GeSiO4 in P21/c, +1.2% biaxial strain in the (010) plane | PET-MAD-S 1.6 (machine-learned potential) | strain energy: 3.919 meV/atom | mean in-plane normal stress in the tension-positive convention: 6.102 GPa
rhombohedral ZnHgSSe in R3m, -1% axial strain in the [0001] direction | Stillinger-Weber (force field) | strain energy: 0.653 meV/atom | uniaxial stress (+ tensile, − compressive): -0.873 GPa
trigonal Ge$_{5}$Si$_{2}$C in P3m1, -0.5% isotropic strain within the (0001) plane | PET-OMat-S (machine-learned potential) | strain energy: 0.519 meV/atom | mean in-plane normal stress in the tension-positive convention: -0.844 GPa
trigonal AlGa$_{3}$In$_{2}$N$_{6}$ in P3m1, +1.6% equibiaxial strain in (11-20), other strain components zero | GFN1-xTB (tight binding) | strain energy: 4.826 meV/atom | mean in-plane normal stress in the tension-positive convention: 3.250 GPa
monoclinic W$_{2}$GaCuO$_{8}$ in P2, -2.4% axial strain in the [001] direction | r²SCAN | strain energy: 4.477 meV/atom | uniaxial stress (+ tensile, − compressive): -5.560 GPa
monoclinic ScYSi$_{2}$O$_{7}$ in C2, -2% isotropic strain within the (001) plane | CHGNet 0.3.0 (machine-learned potential) | strain energy: 5.658 meV/atom | mean in-plane normal stress in the tension-positive convention: -3.670 GPa
Ti4VCN4 in Immm, -0.8% biaxial strain in the (001) plane | GFN1-xTB (tight binding) | strain energy: 1.482 meV/atom | mean in-plane normal stress in the tension-positive convention: -3.589 GPa
orthorhombic CuPd$_{3}$ in Cmmm, +1.6% equibiaxial strain in (001), other strain components zero | GGA-PBE (remark: doubtful) | strain energy: 7.904 meV/atom